Calculated properties

1. Y4Ag4Se3STe4 [#8]: HSE06 (remark: doubtful: it includes the strain energy of another functional's geometry) energy of mixing from YAgSeTe and YAgSTe in the R-3m structure 3.491 meV/atom
2. Y2Ag2SeSTe2 [#8]: B3LYP (remark: doubtful: it includes the strain energy of another functional's geometry) energy of mixing from YAgSeTe and YAgSTe in the R-3m structure 8.738 meV/atom
3. Y4Ag4SeS3Te4 [Cm]: LDA (remark: doubtful: it includes the strain energy of another functional's geometry) energy of mixing from YAgSeTe and YAgSTe in the R-3m structure 3.508 meV/atom